Computed values

ordered BaAu2SnSe0.5S2.5Te in P1, no. 1 | PBEsol | formation energy: -0.66 eV/atom
AuSr2Sb in Fm-3m, no. 225 | PBEsol | formation energy: -0.91 eV/atom